First-principles data

Within r²SCAN+rVV10//rev-vdW-DF2, BI adsorbed on Mo(110) (remark: the same calculation in rev-vdW-DF2 missed its lab check; some starts fell apart, so it may be short-lived) is found to have a formation energy (against BH3(g), HI(g) and H2(g)) of -2.83 eV. Within PBE0-D3(BJ)//ωB97X-D3(BJ), the reactant complex for gas-phase abstraction from TiF4 by SiH3 to give TiF3 and SiH3F (total electron spin 1/2) (remark: not checked against measurements) is found to have an enthalpy at 298 K relative to the separated reactants of -8.0 kJ/mol. A Si atom (in F3Si; bonded to 3 F, and to Si of the surface) of reacted SiF4 (split into F3Si (on Si) and F (on Si)) on bare Si(100) in the p(2×2) buckled-dimer reconstruction (at a coverage of 0.85/nm²) was studied in PBEsol ΔSCF on r²SCAN+rVV10 geometries (remark: its lab check passed, but had no case like this; other products may be lower), where its core-level Si 2p3/2 binding energy (from the vacuum level of the adsorbate-free surface, calibrated to one measured line) equals 107.67 eV and its core-level Si 2p3/2 binding-energy shift (relative to the substrate's own line) equals 3.33 eV. Within DFT-r2SCAN, C on Si's site next to Hf on Si's site in beta-Si3N4 in P63/m (charge +1, C1 symmetry, local vibrational mode: the 2nd highest of 3) is found to have a harmonic wavenumber of 1285 cm-1 and a harmonic wavenumber (¹³C in place of ¹²C at the defect's C) of 1254 cm-1.